Simulation summary

oxygen vacancy in amorphous indium–gallium–zinc oxide (In:Ga:Zn atomic ratio 2:1:1), sample #7, 171 atoms by r²SCAN (remark: a learned potential made the glass; not checked against measurements; corrected for the glass's own relaxation) => E$_{m}$ (long-range, from the deepest site), q = +2 1.29 eV
surface-hydroxylated m-HfO$_{2}$(-111) (2.3 OH_t and 2.3 OH_br per nm²), C atom (bonded to 2 O, and to O and Hf of the surface) of intact adsorbed CO2, adsorbed at a surface density of 0.76 × 10¹⁴ per cm² by r2SCAN ΔSCF on r2SCAN+rVV10 geometries (remark: not checked against measurements; at best metastable, as a reacted form is lower) => initial-state component of the C 1s binding energy shift with respect to C coordinated by 2 O atoms in gaseous CO$_{2}$ 0.04 eV
amorphous oxide of In and Zn in the atomic ratio 2:1, In atom (neighbours O at 2.13, 2.13, 2.17, 2.21, 2.23 and 2.45 Å; nearest metal In at 3.13 Å; 2.57 Å from the defect) at interstitial H (charge 0; as H on metal; nearest metals Zn at 1.8 Å, Zn at 1.9 Å, Zn at 2.4 Å, In at 2.6 Å and In at 2.9 Å) by r²SCAN (remark: a learned potential made the glass; the structure isn't a minimum in HSE06; this method's Ga and In couplings were 30 to 70% too small in two measured radicals; the isotropic part lacks core polarization; this form is never the stable one in HSE06) => ¹¹⁵In isotropic hyperfine coupling constant -43.6 MHz, smallest-magnitude principal value of the ¹¹⁵In hyperfine tensor -40.7 MHz, ¹¹⁵In A-tensor principal value (middle by absolute value) -44.1 MHz, principal value of A(¹¹⁵In) with the largest magnitude -45.9 MHz
I atom elimination from WO$_{2}$I upon gas-phase electron capture to leave the WO$_{2}$⁻ anion by PBE0-D3(BJ)//ωB97X-D3(BJ) (remark: not checked against measurements; includes a large, rough spin-orbit shift) => thermochemical threshold E$_{th}$(0 K) 1.44 eV